Sr2FeCuP2 (P-6m2)
functional: DFT (PBEsol)
remark: not the ground state
formation energy: -0.68 eV per atom

CoCu4Al7 (Cmm2)
functional: DFT (LDA)
remark: doubtful: it includes the strain energy of another functional's geometry
formation energy: -0.15 eV per atom

Ag4Al3 (I4mm)
functional: MACE-MPA-0 (machine-learned potential)
formation energy: -0.02 eV per atom

PtTaBr6 (C2/m)
functional: DFT (LDA)
remark: doubtful: it includes the strain energy of another functional's geometry
formation energy: -0.85 eV per atom

ordered CaAl0.5Ga0.5SnH (P3m1)
functional: DFT (PBEsol)
formation energy: -0.42 eV per atom

TiGeO4 (I-4)
functional: DFT (r2SCAN)
formation energy: -2.46 eV per atom

Hf2Rh2GaAl (P-6m2)
functional: LAK
remark: doubtful: it includes the strain energy of another functional's geometry
formation energy: -0.77 eV per atom

C8H5IN2O6 (P-1)
functional: DFT (LDA)
remark: doubtful: it includes the strain energy of another functional's geometry
formation energy: -0.34 eV per atom